First-principles data

SiO2 in Cc, point defect Ga_Si (site 2 of 2), 1 in 16 | HISS | calculated largest energy gap near the Fermi level: 7.202 eV | calculated gap between the highest occupied and lowest unoccupied levels: 0.628 eV | total spin magnetic moment of the cell: 1 Bohr magnetons | largest single-site spin moment (m_max): 0.432 Bohr magnetons; vs observed: undoped SiO2 (phase not stated): band gap 8.6 eV (bulk)
Ni6Zn2C in Fm-3m | r2SCAN meta-GGA | cell volume per atom: 10.5 Å³ per atom